formula  symmetry  case  theory  work function [eV]
LiPd$_2$Ag$_3$ (102) surface  P4/mmm, No. 123  -  r²SCAN  3.96
AlB2-type lutetium diboride (11$\bar{2}$2) surface  -  -  r²SCAN  3.39
MgPtIn  F-43m  (110) surface  r²SCAN  4.04
CaAg$_5$In (100) surface  Pnma, No. 62  -  r²SCAN  4.17